Compound  Symmetry  System  Functional  Remark  Result
orthorhombic dimanganese boride  Fddd, no. 70  +3.6% shear, axes [001] and [100]  PET-MAD-S 1.6 (machine-learned potential)  -  energy relative to the unstrained cell 6.008 meV/atom; shear stress 6.271 GPa
monoclinic Fe2Pt  C2/m, no. 12  -  r2SCAN meta-GGA  -  density of states within about 0.2 eV of the Fermi level 0.635 states/eV per atom; spin polarisation near the Fermi level -56.63 %; largest spin moment on one atom 3.059 μB
cubic NbMoRuCo  F-43m, no. 216  uniaxially strained by +1.2% along [111]  MN15-L  -  net magnetic moment 0.85 μB per atom
Fe6InGe  P4/mmm  -  HSE06 hybrid DFT  doubtful: it relaxed to a cell whose proportions differ from the given one's by over 8%  net magnetic moment 2.22 μB per atom